Calculated properties

| Formula | Case | Theory | Remark | Total boron spin population [electrons] | Total hydrogen spin population [electrons] | Total nitrogen spin population [electrons] | Total oxygen spin population [electrons] |
|---|---|---|---|---|---|---|---|
| c-boron nitride | O–H defect pair (O(N)–Hᵢ), spin-1/2 defect with charge +1 in a roughly C_3v configuration | r²SCAN on HSE06 geometries | this charge is never the stable one | 0.35 | 0.28 | 0.14 | 0.23 |